Si nitride Si-N bond cleavage by OH⁻ (Si(OH)₃-NHSiH₃ cluster, aqueous phase), associative attack at 1 molar etchant, with 3 more water molecules included explicitly by PBE0-D3(BJ)/SMD//B3LYP-D4 (remark: this method missed its lab check; the change with temperature is unreliable; ωB97M-V's Si-N barriers are far below those from measured etch rates) → lg(k/s⁻¹) per bond from Eyring theory at 80 °C and c(etchant) = 1 mol/L 3.7